CrRh2Zr in Pmmm / r²SCAN / density 9.227 g/cm³ / mean distance to the nearest neighbour 2.743 Å / lattice constant a 3.570 Å / lattice constant b 4.165 Å / lattice constant c 4.224 Å / mean distance from the Cr site to its 12 nearest neighbours 2.825 Å
C2Cr2N3Ti3 in R3m / PBEsol / density of states within about 0.2 eV of the Fermi level 0.516 states/eV per atom / spin polarisation near the Fermi level 31.99 % / largest spin moment on one atom 2.182 μB
Cs3NaSe4 in Immm / r²SCAN / hole mass (harmonic mean over directions) 1.153 m_e
MgCd3Zn2S6 in P3m1 / PBEsol / bulk modulus 65 GPa